Relaxed structures from a DFT study of these cases:
- an O vacancy with added H near the interface of Si4O5N2 on Si(001)
- an O vacancy near the interface of Si4O5N2 on Si(001)

They can include metastable forms and reference structures, such as a clean host or a free molecule. Learned potentials proposed many of the starting structures, and made any amorphous part.

A periodic cell (H7N22O53Si154, net moment 1 μB), relaxed in r2SCAN:
236
Lattice="11.5491 0 0 0 11.5491 0 -0.5436 -0.5228 28.8671" pbc="T T T"
O 10.911 7.296 0.145
O 0.407 11.346 0.278
O 3.311 11.323 0.31
Si 10.313 11.415 0.489
Si 2.195 3.558 0.646
Si 9.302 3.841 0.56
O 5.157 6.024 0.577
Si 4.577 7.535 0.64
Si 4.952 11.257 0.621
Si 5.197 3.284 0.821
Si 9.472 7.449 0.998
Si 2.279 7.584 1.007
Si 1.853 11.349 1.108
Si 9.568 1.785 1.798
O 5.568 8.075 1.814
Si 5.478 5.237 2.026
Si 1.798 5.522 2.015
Si 9.562 9.58 1.953
Si 5.493 1.458 2.126
Si 1.842 1.824 2.219
Si 9.387 5.513 2.218
Si 5.546 9.663 2.275
Si 1.826 9.421 2.367
Si 7.593 1.716 3.25
Si 11.361 1.853 3.4
Si 7.398 5.6 3.406
Si 11.411 5.556 3.421
Si 7.626 9.649 3.38
Si 3.656 5.556 3.496
Si 11.349 9.45 3.505
Si 3.702 1.722 3.619
Si 3.699 9.562 3.726
Si 7.504 3.644 4.724
Si 7.509 7.605 4.696
Si 7.594 -0.07 4.809
Si 11.367 7.495 4.807
Si 11.375 11.443 4.776
Si 3.708 3.681 4.906
Si 11.387 3.697 4.85
Si 3.707 7.51 4.865
Si 3.652 11.443 5.04
Si 9.418 7.526 6.128
Si 9.489 -0.112 6.183
Si 1.756 3.676 6.229
Si 5.653 3.666 6.207
Si 9.423 3.694 6.153
Si 1.748 7.53 6.182
Si 5.651 7.55 6.175
Si 1.682 11.428 6.248
Si 5.668 11.421 6.212
Si 5.659 5.619 7.54
Si 9.432 5.623 7.529
Si 1.727 9.47 7.533
Si 5.63 9.477 7.541
Si 9.458 9.473 7.498
Si 1.741 1.774 7.608
Si 5.637 1.76 7.585
Si 9.466 1.786 7.56
Si 1.758 5.621 7.569
Si 3.697 1.745 8.922
Si 7.549 1.751 8.934
Si 11.377 1.772 8.949
Si 3.713 5.625 8.91
Si 7.546 5.623 8.937
Si 11.367 5.624 8.915
Si 3.669 9.49 8.873
Si 7.553 9.485 8.897
Si 11.37 9.48 8.895
Si -0.162 -0.167 10.307
Si 3.687 -0.175 10.294
Si 7.541 -0.169 10.311
Si -0.159 3.69 10.285
Si 3.704 3.672 10.261
Si 7.535 3.675 10.264
Si -0.16 7.58 10.261
Si 3.679 7.585 10.254
Si 7.548 7.577 10.265
Si 9.449 3.635 11.604
Si 1.785 3.651 11.624
Si 5.622 3.684 11.627
Si 1.762 7.55 11.64
Si 9.476 7.6 11.613
Si 5.608 7.655 11.6
Si 1.778 -0.18 11.678
Si 5.599 -0.166 11.675
Si 9.468 -0.163 11.678
Si 9.495 5.607 12.823
Si 5.57 5.696 12.845
Si 1.764 1.748 13.046
Si 5.599 1.763 13.023
Si 9.456 1.754 13.049
Si 1.769 5.581 12.951
Si 1.819 9.448 13.065
Si 5.645 9.505 13.117
Si 9.458 9.482 13.069
Si 7.548 5.766 14.052
Si -0.205 5.41 14.236
Si 3.714 5.678 14.291
Si -0.171 1.693 14.426
Si 7.516 1.742 14.409
Si 3.695 1.808 14.416
Si -0.143 9.407 14.387
Si 3.727 9.457 14.512
Si 7.589 9.596 14.543
Si 7.389 3.882 15.341
Si -0.109 7.342 15.5
Si 7.565 7.512 15.635
Si 3.645 3.804 15.711
Si -0.194 -0.253 15.796
Si 3.743 -0.102 15.796
Si -0.24 3.59 15.825
Si 3.75 7.479 15.862
Si 7.627 -0.031 16.062
Si 9.127 3.842 16.816
Si 5.636 4.432 16.8
Si 9.54 6.983 16.779
Si 5.781 6.772 16.938
Si 1.706 6.864 16.883
Si 1.745 0.161 16.992
H 1.712 1.657 17.025
Si 1.731 4.362 17.001
Si 5.574 -0.04 17.298
Si 9.674 -0.067 17.463
N 9.483 5.389 17.556
O 8.314 2.76 17.827
O 1.293 7.903 18.16
O 5.348 10.108 18.198
H 11.025 7.9 18.333
N 5.634 1.339 18.432
O 6.036 3.95 18.362
O 10.201 1.081 18.544
O 2.03 3.653 18.467
O 6.287 6.942 18.504
N 10.036 7.641 18.502
O 9.527 10.182 18.461
Si 6.889 2.592 18.617
Si 9.943 5.926 19.114
Si 1.819 -0.056 19.321
O 3.372 8.659 19.516
Si 9.392 8.969 19.503
Si 4.399 9.929 19.523
N 3.533 -0.114 19.611
Si 1.766 8.392 19.639
Si 4.508 1.32 19.784
N 1.011 1.478 19.912
Si 7.154 7.004 19.863
Si 10.838 1.315 20.032
Si 1.882 3.026 19.953
N 7.803 8.626 19.973
N 1.141 9.993 20.028
O 7.374 2.308 20.126
N 8.556 5.944 20.118
N 3.434 2.527 20.562
O 1.242 7.103 20.569
Si 0.26 5.727 20.675
O 7.511 -0.329 20.769
O 1.136 4.305 20.758
O 10.352 9.05 20.839
O 5.386 9.643 20.775
O 10.591 0.005 20.943
O 10.111 2.504 20.874
H 6.177 6.761 20.922
Si 6.985 9.71 21.032
Si 7.01 1.16 21.231
Si -0.094 10.219 21.21
N 5.327 1.149 21.34
Si 8.978 5.63 21.758
N 10.707 5.855 22.022
H 2.849 0.53 22.085
Si 3.836 1.613 22.068
O 8.573 4.133 22.214
Si 9.219 2.652 22.252
O 7.98 1.608 22.446
O 8.043 6.671 22.556
O 7.307 9.246 22.558
O 0.581 10.388 22.672
Si 7.2 7.813 23.317
O 5.612 7.442 23.356
O 10.155 2.443 23.542
O 3.925 2.057 23.634
H 1.281 4.765 23.712
Si 10.956 6.163 23.711
O 10.798 7.753 24.043
Si 1.019 10.904 24.178
H 7.062 4.383 24.327
N 0.853 5.467 24.301
O 3.211 8.099 24.332
O 2.525 -0.064 24.381
O 9.631 5.544 24.438
O 0.057 0.571 24.612
Si 4.69 7.521 24.688
Si 3.586 1.055 24.918
Si 10.481 1.679 24.93
N 7.821 7.757 24.909
N 0.87 9.492 25.124
N 7.097 4.961 25.155
Si 8.372 6.092 25.311
Si 10.896 8.76 25.324
O 4.927 0.294 25.409
O 4.591 6.034 25.365
O 9.781 9.922 25.402
Si 2.187 8.51 25.546
O 9.207 0.927 25.588
N 5.368 8.631 25.812
O 10.998 2.801 25.956
Si 1.345 5.554 25.96
Si 7.049 8.841 26.031
N 7.27 10.561 26.012
O 3.027 1.963 26.13
Si 5.724 5.151 26.161
O 1.804 7.083 26.212
Si 8.899 11.02 26.231
O 2.477 4.478 26.383
Si 5.935 -0.068 26.65
O 2.952 9.393 26.648
O 10.869 7.914 26.694
N 5.095 3.678 26.785
N 8.862 6.161 26.931
Si 3.401 3.297 27.014
N -0.004 5.26 26.991
Si 4.447 9.114 27.169
O 6.498 1.309 27.293
Si -0.397 3.62 27.337
O 6.289 6.047 27.402
Si 10.452 6.514 27.412
O 7.451 8.387 27.543
O 9.236 11.006 27.818
Si 6.08 2.761 27.926
Si 7.622 6.801 27.945
N 5.099 10.549 27.87
O 0.728 2.84 28.181
O 4.368 7.891 28.204
O 9.885 3.592 28.302
O 7.432 3.46 28.47
H 1.211 7.304 28.52
N 3.191 2.992 28.723

A periodic cell (H7N22O53Si154, charge -1), relaxed in r2SCAN:
236
Lattice="11.5491 0 0 0 11.5491 0 -0.5436 -0.5228 28.8671" pbc="T T T"
O 10.91 7.296 0.133
O 3.309 11.327 0.324
O 0.404 11.352 0.294
Si 10.308 11.411 0.498
Si 9.301 3.839 0.554
O 5.151 6.03 0.586
Si 4.574 7.542 0.647
Si 4.953 11.26 0.621
Si 2.188 3.567 0.655
Si 5.188 3.289 0.822
Si 9.475 7.45 0.99
Si 2.277 7.591 1.015
Si 1.851 11.355 1.12
Si 9.573 1.788 1.804
O 5.567 8.079 1.823
Si 5.48 5.241 2.03
Si 1.802 5.53 2.026
Si 9.569 9.576 1.961
Si 5.495 1.463 2.128
Si 1.846 1.831 2.23
Si 9.397 5.516 2.213
Si 5.55 9.668 2.278
Si 1.831 9.427 2.379
Si 7.597 1.722 3.256
Si 11.365 1.859 3.411
Si 7.408 5.603 3.404
Si 11.416 5.561 3.429
Si 7.632 9.652 3.385
Si 3.664 5.564 3.504
Si 11.355 9.455 3.517
Si 3.709 1.727 3.627
Si 3.707 9.569 3.734
Si 7.517 3.652 4.727
Si 7.52 7.607 4.697
Si 7.604 -0.064 4.812
Si 11.378 7.5 4.817
Si 11.386 11.449 4.786
Si 3.719 3.688 4.912
Si 11.398 3.703 4.858
Si 3.72 7.516 4.872
Si 3.663 11.45 5.048
Si 9.428 7.534 6.135
Si 9.499 -0.103 6.19
Si 1.77 3.684 6.238
Si 5.667 3.674 6.211
Si 9.435 3.702 6.16
Si 1.762 7.537 6.192
Si 5.665 7.556 6.179
Si 5.681 11.43 6.217
Si 1.695 -0.113 6.259
Si 5.677 5.628 7.549
Si 9.445 5.631 7.538
Si 1.749 9.477 7.547
Si 5.651 9.483 7.545
Si 9.474 9.482 7.507
Si 1.758 1.783 7.618
Si 5.657 1.771 7.59
Si 9.483 1.796 7.568
Si 1.774 5.629 7.581
Si 3.72 1.76 8.928
Si 7.568 1.764 8.941
Si -0.168 5.634 8.925
Si 3.732 5.634 8.918
Si 7.562 5.632 8.947
Si -0.161 9.489 8.902
Si 3.699 9.497 8.882
Si 7.57 9.494 8.906
Si -0.154 1.783 8.957
Si -0.138 -0.157 10.311
Si 3.722 -0.161 10.293
Si 7.565 -0.155 10.316
Si -0.144 3.699 10.295
Si 3.73 3.685 10.273
Si 7.559 3.685 10.276
Si -0.142 7.591 10.27
Si 3.716 7.593 10.265
Si 7.569 7.588 10.274
Si 9.47 3.649 11.622
Si 1.806 3.667 11.633
Si 5.649 3.693 11.644
Si 1.788 7.568 11.64
Si 5.644 7.643 11.631
Si 9.494 7.612 11.627
Si 1.813 -0.164 11.671
Si 5.63 -0.144 11.687
Si 9.491 -0.147 11.684
Si 9.52 5.623 12.84
Si 5.649 5.684 12.894
Si 1.791 1.754 13.045
Si 1.804 5.605 12.95
Si 5.647 1.781 13.051
Si 9.473 1.764 13.062
Si 1.836 9.472 13.063
Si 5.668 9.518 13.114
Si 9.471 9.501 13.075
Si 7.62 5.719 14.139
Si -0.168 5.457 14.226
Si 3.757 5.677 14.277
Si -0.141 1.719 14.418
Si 3.722 1.819 14.419
Si -0.121 9.439 14.382
Si 7.549 1.788 14.453
Si 3.748 9.459 14.503
Si 7.588 9.612 14.541
Si 7.626 3.865 15.518
Si -0.08 7.387 15.505
Si 7.64 7.54 15.636
Si 3.724 3.821 15.711
Si -0.217 -0.226 15.8
Si 3.724 -0.104 15.791
Si -0.192 3.636 15.782
Si 3.803 7.473 15.84
Si 7.591 -0.015 16.067
Si 5.736 4.432 16.782
Si 5.84 6.786 16.92
Si 1.75 6.88 16.864
Si 9.607 7.099 16.867
Si 1.727 0.174 16.988
H 1.726 1.67 16.997
Si 1.789 4.356 16.968
Si 9.368 3.754 17.164
Si 5.52 -0.061 17.327
Si 9.606 -0.073 17.47
N 9.561 5.474 17.502
O 8.109 2.486 17.674
O 1.399 7.864 18.145
O 5.269 10.096 18.228
H 10.1 3.424 18.443
O 2.028 3.654 18.447
O 6.011 3.93 18.36
N 5.528 1.314 18.455
O 6.282 6.963 18.497
N 9.896 7.674 18.503
O 9.381 10.212 18.466
O 10.177 1.035 18.551
Si 6.805 2.527 18.606
Si 9.905 6.031 19.083
Si 1.763 -0.052 19.32
Si 9.364 8.945 19.466
Si 1.714 8.386 19.632
O 3.33 8.664 19.618
Si 4.345 9.931 19.58
N 3.463 -0.12 19.659
Si 4.431 1.312 19.811
N 0.963 1.494 19.896
Si 1.828 3.044 19.936
Si 7.147 7.025 19.864
Si 10.79 1.323 20.034
N 7.765 8.645 20.02
N 1.073 9.997 19.991
O 7.292 2.316 20.136
N 8.511 5.919 20.113
N 3.373 2.542 20.576
Si 0.194 5.753 20.629
O 1.192 7.124 20.588
O 1.088 4.328 20.724
O 7.465 -0.306 20.816
O 10.289 9.069 20.847
O 5.352 9.678 20.822
O 10.05 2.486 20.902
H 6.152 6.764 20.909
O 10.573 0.026 20.974
Si 6.959 9.724 21.061
Si -0.145 10.213 21.191
Si 6.944 1.179 21.252
N 5.257 1.157 21.368
Si 8.944 5.619 21.733
N 10.67 5.847 22.017
H 2.761 0.579 22.119
Si 3.77 1.64 22.081
Si 9.163 2.651 22.269
O 8.538 4.139 22.254
O 7.902 1.637 22.477
O 8.035 6.659 22.582
O 7.271 9.258 22.6
O 0.568 10.364 22.656
Si 7.186 7.809 23.314
O 5.598 7.423 23.369
O 10.1 2.43 23.563
H 1.472 5.098 23.622
O 3.88 2.071 23.658
Si 10.925 6.161 23.69
O 10.746 7.759 24.017
Si 0.999 10.884 24.152
H 7.047 4.391 24.324
N 0.827 5.475 24.304
O 3.193 8.085 24.344
O 2.502 -0.077 24.4
O 9.641 5.538 24.483
O 0.03 0.545 24.597
Si 4.677 7.516 24.692
Si 3.557 1.051 24.922
Si 10.467 1.661 24.926
N 7.799 7.75 24.919
N 0.852 9.474 25.114
N 7.087 4.953 25.164
Si 8.36 6.091 25.31
Si 10.874 8.747 25.301
O 4.908 0.297 25.413
O 4.577 6.032 25.381
O 9.763 9.912 25.417
O 9.202 0.921 25.622
Si 2.167 8.5 25.554
N 5.35 8.632 25.817
O 11.013 2.767 25.961
Si 1.33 5.553 25.953
Si 7.033 8.837 26.032
N 7.256 10.558 26.023
O 3.014 1.947 26.157
Si 5.715 5.149 26.165
O 1.815 7.072 26.243
Si 8.887 11.01 26.242
O 2.461 4.474 26.388
Si 5.92 -0.066 26.645
O 10.861 7.894 26.672
O 2.931 9.392 26.656
N 5.083 3.676 26.791
N 8.841 6.157 26.939
Si 3.387 3.294 27.015
N -0.021 5.249 26.979
Si 4.428 9.119 27.168
O 6.486 1.307 27.3
Si -0.405 3.607 27.325
O 6.273 6.039 27.416
Si 10.436 6.504 27.397
O 7.428 8.387 27.551
O 9.222 10.986 27.834
Si 6.067 2.76 27.926
Si 7.606 6.801 27.947
N 5.084 10.554 27.87
O 0.71 2.846 28.204
O 4.36 7.905 28.217
O 9.865 3.58 28.279
O 7.415 3.454 28.49
H 1.204 7.309 28.531
N 3.181 2.999 28.732

A periodic cell (H7N22O53Si154, charge -1), relaxed in r2SCAN:
236
Lattice="11.5491 0 0 0 11.5491 0 -0.5436 -0.5228 28.8671" pbc="T T T"
O 10.91 7.293 0.134
O 0.402 11.349 0.295
O 3.308 11.324 0.325
Si 10.306 11.412 0.492
Si 2.192 3.562 0.65
Si 9.302 3.84 0.56
O 5.15 6.025 0.589
Si 4.951 11.253 0.628
Si 4.57 7.536 0.65
Si 5.194 3.287 0.823
Si 9.473 7.445 0.989
Si 2.272 7.588 1.014
Si 1.849 11.352 1.12
Si 9.566 1.786 1.804
O 5.556 8.072 1.833
Si 5.476 5.238 2.035
Si 1.796 5.526 2.022
Si 9.561 9.574 1.955
Si 5.49 1.461 2.131
Si 1.841 1.829 2.228
Si 9.389 5.515 2.218
Si 5.54 9.662 2.285
Si 1.824 9.423 2.378
Si 7.59 1.72 3.259
Si 11.358 1.857 3.408
Si 7.4 5.603 3.41
Si 11.41 5.558 3.428
Si 7.624 9.649 3.386
Si 3.654 5.56 3.504
Si 11.345 9.454 3.513
Si 3.701 1.725 3.627
Si 3.695 9.565 3.738
Si 7.506 3.649 4.731
Si 7.508 7.607 4.702
Si 7.591 -0.068 4.815
Si 11.366 7.498 4.813
Si 11.372 11.447 4.782
Si 3.706 3.686 4.913
Si 11.388 3.701 4.858
Si 3.705 7.513 4.873
Si 3.648 11.448 5.048
Si 9.418 7.532 6.135
Si 9.487 -0.106 6.19
Si 1.756 3.681 6.239
Si 5.652 3.672 6.213
Si 9.425 3.701 6.161
Si 1.746 7.534 6.191
Si 5.65 7.555 6.182
Si 5.665 11.426 6.218
Si 1.678 -0.114 6.256
Si 9.431 5.629 7.54
Si 1.724 9.477 7.542
Si 5.628 9.482 7.549
Si 9.458 9.478 7.508
Si 1.74 1.78 7.619
Si 5.636 1.767 7.591
Si 9.469 1.794 7.567
Si 1.757 5.628 7.582
Si 5.659 5.626 7.551
Si 3.697 1.753 8.932
Si 7.55 1.763 8.935
Si 3.712 5.632 8.921
Si 7.545 5.631 8.946
Si 11.365 5.632 8.929
Si 3.667 9.497 8.881
Si 7.55 9.492 8.903
Si 11.37 9.487 8.907
Si 11.377 1.78 8.96
Si -0.157 -0.159 10.317
Si 3.689 -0.168 10.3
Si 7.544 -0.155 10.309
Si -0.161 3.696 10.298
Si 3.703 3.68 10.273
Si 7.535 3.682 10.271
Si -0.161 7.589 10.277
Si 3.676 7.595 10.264
Si 7.542 7.586 10.273
Si 9.447 3.645 11.615
Si 1.783 3.662 11.643
Si 5.623 3.692 11.639
Si 9.469 7.609 11.624
Si 5.604 7.657 11.617
Si 1.784 -0.167 11.693
Si 9.466 -0.151 11.681
Si 5.608 -0.147 11.675
Si 1.76 7.555 11.663
Si 9.492 5.617 12.833
Si 5.558 5.698 12.866
Si 5.591 1.772 13.037
Si 1.769 5.585 12.98
Si 1.776 1.758 13.067
Si 9.457 1.762 13.058
Si 1.818 9.463 13.082
Si 5.658 9.527 13.112
Si 9.457 9.498 13.071
Si 7.546 5.773 14.059
Si -0.218 5.42 14.247
Si 3.715 5.651 14.322
Si -0.167 1.711 14.432
Si 7.51 1.751 14.412
Si -0.152 9.408 14.393
Si 3.7 1.869 14.452
Si 3.75 9.486 14.503
Si 7.589 9.597 14.548
Si 7.37 3.887 15.345
Si -0.098 7.348 15.514
Si 7.621 7.513 15.647
Si -0.193 -0.246 15.794
Si 3.743 -0.073 15.793
Si -0.241 3.603 15.834
Si 3.541 3.835 15.815
Si 3.807 7.505 15.822
Si 7.617 -0.019 16.071
Si 9.118 3.849 16.809
Si 5.6 4.432 16.788
Si 1.774 6.923 16.845
Si 5.811 6.782 16.927
Si 9.59 7.021 16.874
Si 1.743 0.179 16.988
H 1.69 1.673 16.98
Si 5.558 -0.035 17.321
Si 1.552 4.483 17.26
Si 9.673 -0.068 17.476
N 9.456 5.376 17.545
O 8.299 2.744 17.807
O 1.409 7.979 18.079
O 5.318 10.111 18.209
O 6.03 3.956 18.348
H 0.469 4.972 18.257
O 10.211 1.087 18.543
N 5.629 1.343 18.452
O 2.276 3.53 18.461
O 6.274 6.959 18.5
N 9.896 7.605 18.496
O 9.486 10.195 18.454
Si 6.884 2.604 18.618
Si 9.874 5.975 19.109
Si 1.814 -0.046 19.321
Si 9.411 8.916 19.444
N 3.526 -0.101 19.627
Si 1.738 8.398 19.593
O 3.361 8.673 19.595
Si 4.386 9.935 19.555
Si 4.505 1.327 19.81
N 1.016 1.484 19.914
Si 7.146 7.03 19.864
Si 10.845 1.323 20.035
Si 1.912 3.026 19.957
N 7.805 8.64 19.991
N 1.124 10.009 20.004
O 7.369 2.322 20.131
N 8.481 5.901 20.134
O 1.196 7.1 20.495
N 3.436 2.514 20.632
Si 0.198 5.722 20.586
O 1.116 4.309 20.7
O 7.532 -0.318 20.783
O 10.339 9.054 20.82
O 5.397 9.68 20.795
O 10.108 2.51 20.877
H 6.152 6.823 20.921
O 10.593 0.021 20.956
Si 7.004 9.72 21.035
Si 7.019 1.164 21.233
Si -0.113 10.212 21.182
N 5.339 1.141 21.362
Si 8.961 5.615 21.745
N 10.694 5.844 22.01
H 2.889 0.48 22.127
Si 3.847 1.588 22.095
Si 9.224 2.651 22.255
O 8.574 4.127 22.259
O 7.984 1.611 22.455
O 8.045 6.646 22.597
O 7.307 9.251 22.576
O 0.57 10.372 22.661
Si 7.203 7.812 23.311
O 5.611 7.441 23.368
O 10.163 2.423 23.545
H 1.49 5.1 23.625
O 3.924 2.04 23.666
Si 10.944 6.16 23.683
O 10.758 7.758 24.011
Si 1.01 10.879 24.159
H 7.058 4.392 24.317
N 0.842 5.474 24.306
O 3.205 8.082 24.347
O 2.513 -0.086 24.405
O 9.658 5.539 24.48
O 0.049 0.539 24.625
Si 4.69 7.516 24.692
Si 3.572 1.035 24.932
Si 10.482 1.658 24.924
N 7.812 7.752 24.918
N 0.862 9.466 25.116
N 7.1 4.95 25.159
Si 8.373 6.089 25.304
Si 10.883 8.743 25.298
O 4.914 0.275 25.43
O 4.591 6.026 25.37
O 9.774 9.91 25.414
O 9.203 0.918 25.594
Si 2.179 8.495 25.558
N 5.36 8.626 25.824
O 10.997 2.768 25.969
Si 1.34 5.55 25.956
Si 7.044 8.832 26.035
N 7.265 10.553 26.027
O 3.024 1.943 26.155
Si 5.726 5.143 26.159
O 1.826 7.068 26.248
Si 8.897 11.011 26.233
O 2.471 4.47 26.388
Si 5.931 -0.077 26.659
O 10.867 7.889 26.669
O 2.942 9.388 26.659
N 5.092 3.671 26.789
N 8.848 6.151 26.935
Si 3.396 3.29 27.013
N -0.012 5.247 26.982
Si 4.438 9.111 27.174
O 6.493 1.3 27.308
Si -0.4 3.607 27.331
O 6.279 6.034 27.412
Si 10.442 6.501 27.397
O 7.439 8.38 27.553
O 9.233 11.001 27.825
Si 6.075 2.757 27.926
Si 7.613 6.793 27.943
N 5.095 10.543 27.883
O 0.721 2.837 28.194
O 4.364 7.896 28.221
O 9.884 3.589 28.305
O 7.427 3.452 28.479
H 1.202 7.31 28.529
N 3.188 2.996 28.731

A periodic cell (H7N22O53Si154, net moment 1 μB), relaxed in r2SCAN:
236
Lattice="11.5491 0 0 0 11.5491 0 -0.5436 -0.5228 28.8671" pbc="T T T"
O 10.906 7.303 0.142
O 0.398 11.348 0.298
O 3.305 11.323 0.327
Si 10.304 11.41 0.501
Si 9.298 3.842 0.56
O 5.144 6.029 0.585
Si 4.568 7.541 0.646
Si 4.949 11.26 0.622
Si 2.191 3.562 0.652
Si 5.189 3.286 0.82
Si 9.47 7.45 0.996
Si 2.271 7.587 1.016
Si 1.847 11.351 1.121
Si 9.569 1.787 1.806
O 5.562 8.075 1.824
Si 5.474 5.239 2.027
Si 1.798 5.525 2.024
Si 9.563 9.575 1.965
Si 5.491 1.462 2.13
Si 1.842 1.827 2.229
Si 9.391 5.516 2.22
Si 5.545 9.665 2.277
Si 1.825 9.422 2.38
Si 7.592 1.718 3.257
Si 11.361 1.854 3.411
Si 7.399 5.601 3.406
Si 11.412 5.555 3.429
Si 7.625 9.648 3.387
Si 3.658 5.559 3.503
Si 11.35 9.451 3.518
Si 3.704 1.722 3.626
Si 3.701 9.564 3.733
Si 7.51 3.647 4.727
Si 7.511 7.604 4.699
Si 7.596 -0.069 4.814
Si 11.372 7.494 4.816
Si 11.38 11.443 4.787
Si 3.712 3.683 4.911
Si 11.393 3.698 4.859
Si 3.712 7.511 4.87
Si 3.656 11.444 5.047
Si 9.421 7.527 6.132
Si 9.492 -0.111 6.189
Si 1.763 3.677 6.238
Si 5.659 3.667 6.21
Si 9.428 3.696 6.158
Si 1.755 7.53 6.191
Si 5.656 7.55 6.18
Si 5.673 11.422 6.216
Si 1.689 11.427 6.26
Si 5.667 5.62 7.547
Si 9.437 5.623 7.535
Si 1.74 9.468 7.548
Si 5.638 9.477 7.545
Si 9.465 9.473 7.504
Si 1.751 1.775 7.618
Si 5.646 1.762 7.589
Si 9.475 1.788 7.565
Si 1.768 5.622 7.58
Si 3.71 1.748 8.93
Si 7.558 1.753 8.937
Si 3.724 5.625 8.918
Si 7.553 5.624 8.943
Si 11.373 5.626 8.921
Si 3.687 9.487 8.887
Si 7.559 9.485 8.901
Si 11.378 9.479 8.901
Si -0.163 1.773 8.954
Si -0.15 -0.167 10.309
Si 3.705 -0.171 10.298
Si 7.551 -0.167 10.311
Si -0.151 3.69 10.289
Si 3.72 3.675 10.271
Si 7.548 3.675 10.267
Si -0.152 7.58 10.268
Si 3.704 7.58 10.27
Si 7.557 7.578 10.269
Si 9.46 3.636 11.609
Si 1.795 3.656 11.63
Si 5.641 3.681 11.64
Si 1.774 7.557 11.644
Si 5.636 7.635 11.632
Si 9.481 7.603 11.62
Si 1.794 -0.177 11.677
Si 5.618 -0.162 11.684
Si 9.476 -0.165 11.677
Si 9.508 5.608 12.824
Si 5.628 5.669 12.892
Si 1.778 1.748 13.046
Si 5.626 1.77 13.042
Si 9.465 1.751 13.046
Si 1.794 5.59 12.95
Si 1.824 9.457 13.07
Si 5.657 9.505 13.119
Si 9.465 9.486 13.071
Si 7.616 5.729 14.129
Si -0.19 5.455 14.216
Si 3.743 5.675 14.284
Si -0.164 1.681 14.414
Si 7.544 1.737 14.435
Si 3.709 1.806 14.42
Si -0.136 9.417 14.387
Si 3.737 9.454 14.508
Si 7.588 9.588 14.538
Si 7.43 3.837 15.421
Si -0.104 7.365 15.515
Si -0.215 3.614 15.745
Si 3.673 3.81 15.704
Si 7.622 7.521 15.65
Si -0.21 -0.25 15.807
Si 3.728 -0.109 15.796
Si 3.782 7.473 15.847
Si 7.602 -0.043 16.063
Si 5.652 4.454 16.812
Si 5.813 6.8 16.941
Si 1.728 6.884 16.875
Si 9.584 7.056 16.871
Si 1.732 0.168 16.991
H 1.717 1.665 16.985
Si 1.752 4.361 16.977
Si 5.543 -0.049 17.311
Si 9.577 3.72 17.36
Si 9.625 -0.087 17.471
N 9.528 5.428 17.546
O 8.192 2.749 17.65
O 1.387 7.875 18.149
O 5.314 10.116 18.224
N 5.585 1.357 18.406
O 2.008 3.648 18.439
O 6.004 3.961 18.377
O 10.131 1.065 18.547
O 6.281 6.963 18.507
N 9.871 7.658 18.492
O 9.409 10.203 18.465
Si 6.849 2.589 18.587
H 10.345 3.446 18.607
Si 9.895 6.044 19.121
Si 1.783 -0.044 19.322
Si 9.368 8.938 19.466
N 3.498 -0.089 19.613
Si 1.735 8.397 19.634
O 3.35 8.685 19.582
Si 4.37 9.951 19.564
Si 4.462 1.352 19.767
N 0.964 1.492 19.888
Si 1.827 3.046 19.937
Si 7.142 7.03 19.882
Si 10.791 1.321 20.033
N 7.771 8.646 20.022
N 1.104 10.007 20.003
O 7.399 2.285 20.067
N 8.505 5.922 20.135
N 3.382 2.551 20.552
Si 0.206 5.765 20.646
O 1.213 7.129 20.585
O 1.091 4.335 20.718
O 7.49 -0.311 20.799
O 10.317 9.052 20.827
O 5.361 9.698 20.818
O 10.565 0.008 20.941
O 10.078 2.487 20.914
H 6.141 6.777 20.921
Si 6.968 9.728 21.065
Si 6.991 1.183 21.213
Si -0.133 10.21 21.189
N 5.305 1.212 21.308
Si 8.95 5.63 21.759
N 10.679 5.862 22.025
H 2.842 0.543 22.08
Si 3.812 1.641 22.054
Si 9.186 2.659 22.279
O 8.552 4.142 22.254
O 7.921 1.645 22.45
O 8.032 6.673 22.585
O 7.278 9.267 22.602
O 0.56 10.381 22.654
Si 7.186 7.82 23.328
O 5.598 7.438 23.37
O 3.91 2.063 23.63
O 10.11 2.434 23.573
H 1.483 5.118 23.634
Si 10.932 6.173 23.705
O 10.747 7.77 24.023
Si 0.999 10.894 24.156
H 7.052 4.39 24.332
N 0.83 5.482 24.315
O 3.193 8.089 24.343
O 2.503 -0.061 24.374
O 9.638 5.546 24.477
O 0.032 0.552 24.608
Si 4.677 7.521 24.696
Si 3.565 1.057 24.907
Si 10.468 1.666 24.942
N 7.802 7.758 24.927
N 0.854 9.482 25.112
N 7.09 4.959 25.167
Si 8.361 6.096 25.317
Si 10.875 8.758 25.309
O 4.906 0.297 25.41
O 4.579 6.034 25.377
O 9.764 9.921 25.421
O 9.198 0.926 25.625
Si 2.169 8.507 25.555
N 5.349 8.634 25.823
O 11.005 2.779 25.97
Si 1.333 5.562 25.966
Si 7.031 8.841 26.042
N 7.254 10.561 26.025
O 3.016 1.965 26.128
Si 5.716 5.153 26.167
O 1.817 7.082 26.248
Si 8.884 11.015 26.247
O 2.464 4.485 26.398
Si 5.917 -0.064 26.646
O 10.863 7.903 26.678
O 2.932 9.405 26.652
N 5.085 3.68 26.791
N 8.843 6.163 26.944
Si 3.389 3.298 27.011
N -0.02 5.258 26.986
Si 4.426 9.123 27.171
O 6.485 1.31 27.297
Si -0.405 3.616 27.335
O 6.272 6.045 27.418
Si 10.437 6.513 27.406
O 7.427 8.39 27.56
O 9.217 10.99 27.839
Si 6.07 2.762 27.925
N 5.082 10.558 27.873
Si 7.605 6.804 27.952
O 0.712 2.845 28.202
O 4.35 7.908 28.219
O 9.873 3.592 28.299
O 7.419 3.455 28.487
H 1.199 7.307 28.532
N 3.182 2.99 28.726
